Computed values

Meep, on r²SCAN+rVV10 gives tetragonal LaMgBi2 intermetallic (#129) a 248 nm extinction ratio as a wire-grid polarizer of 24.0 dB and a wire-grid polarizer transmittance at 248 nm of 51 %.
Meep, on r²SCAN with the gap of HSE06 predicts that rhombohedral nickel iridium fluoride (NiIrF6) (#148) has a 248 nm extinction ratio as a wire-grid polarizer of 3.1 dB and a wire-grid polarizer transmittance at 248 nm of 83 %.
Meep, on r²SCAN+U with the gap of HSE06 gives monoclinic nickel manganese oxide (Ni2Mn3O8) (#12) a 248 nm extinction ratio as a wire-grid polarizer of 44.5 dB and a wire-grid polarizer transmittance at 248 nm of 40 %.
Meep, on r²SCAN+U with the gap of HSE06 gives NaFeW2O8 (P2/c) a 248 nm extinction ratio as a wire-grid polarizer of 14.6 dB and a wire-grid polarizer transmittance at 248 nm of 61 %.
Meep, on r²SCAN+rVV10 gives hexagonal BaAu3Bi3 intermetallic (#176) a 248 nm extinction ratio as a wire-grid polarizer of 21.1 dB and a wire-grid polarizer transmittance at 248 nm of 44 %.
Meep, on r²SCAN predicts that cubic MgPt3Ga3 intermetallic (#230) (gap: HSE06, wavelength: 248, period: 100, width: 30, height: 150) has a 248 nm extinction ratio as a wire-grid polarizer of 26.1 dB and a wire-grid polarizer transmittance at 248 nm of 45 %.
Meep, on r²SCAN with the gap of HSE06 predicts that KNaGdTaO5 (P4/nmm) has a 248 nm extinction ratio as a wire-grid polarizer of 0.2 dB and a wire-grid polarizer transmittance at 248 nm of 99 %.
Meep, on r²SCAN predicts that cubic lutetium nickel oxide (LuNi2O4) (#227) has a 248 nm extinction ratio as a wire-grid polarizer of 18.3 dB and a wire-grid polarizer transmittance at 248 nm of 55 %.
Meep, on r²SCAN+rVV10 gives orthorhombic La3Sb2Te (#71) a 248 nm extinction ratio as a wire-grid polarizer of 34.2 dB and a wire-grid polarizer transmittance at 248 nm of 44 %.
Meep, on r²SCAN predicts that CaNi2Zn3 (P6/mmm) has a 248 nm extinction ratio as a wire-grid polarizer of 15.1 dB and a wire-grid polarizer transmittance at 248 nm of 39 %.
Meep, on r²SCAN predicts that orthorhombic Tm2CdPb3 intermetallic (#65) has a 248 nm extinction ratio as a wire-grid polarizer of 23.9 dB and a wire-grid polarizer transmittance at 248 nm of 49 %.
Meep, on r²SCAN+rVV10 gives NaCl-type SnTe a 248 nm extinction ratio as a wire-grid polarizer of 7.2 dB and a wire-grid polarizer transmittance at 248 nm of 34 %.
Meep, on r²SCAN predicts that hexagonal SrPd3Ga2 intermetallic (#191) has a 248 nm extinction ratio as a wire-grid polarizer of 19.4 dB and a wire-grid polarizer transmittance at 248 nm of 42 %.
Meep, on r²SCAN with the gap of VASP's G0W0 from r²SCAN predicts that Ni2TiO4 (Fd-3m) (gap: G0W0, wavelength: 248, period: 100, width: 30, height: 150) has a 248 nm extinction ratio as a wire-grid polarizer of 14.2 dB and a wire-grid polarizer transmittance at 248 nm of 61 %.
Meep, on r²SCAN predicts that Ca2AlO4 (I4/mmm) has a 248 nm extinction ratio as a wire-grid polarizer of 0.0 dB and a wire-grid polarizer transmittance at 248 nm of 99 %.
Meep, on r²SCAN+rVV10 predicts that shandite-type Ni3Sn2S2 (R-3m) (gap: HSE06, wavelength: 248, period: 100, width: 30, height: 225) has a 248 nm extinction ratio as a wire-grid polarizer of 47.0 dB and a wire-grid polarizer transmittance at 248 nm of 30 %.